Simulation summary

crystal; theory; near-Fermi-level density of states (DOS, window half-width ≈ 0.2 eV) [states/eV per atom]; average band velocity magnitude at EF [10⁵ m/s]
L11 PtPd; AM05; 1.881; 3.535